DFT results

r2SCAN meta-GGA gives P3 S1 Sc8 Te3 (space group R3̄m) an absorption of a small sphere in water (400 to 700 nm) of 16 μm²/μm³ and an absorption of a small sphere in water (700 to 1350 nm) of 11 μm²/μm³.